DFT-HSE06 run on baddeleyite-type hafnium oxide, F–vacancy complex (F_{O}–V_{O}), on O bonded to 3 Hf at 2.08 Å on average and O bonded to 3 Hf at 2.08 Å on average, magnetization 1 μB per cell at charge +2 and 0 μB per cell at charge +1, not the lowest-energy form at charge +1 (remark: the pair isn't bound at some charges) finished: charge-state transition level (+2/+1) referenced to the VBM = 3.94 eV, charge-state transition level (+2/+1) under the CBM = 1.78 eV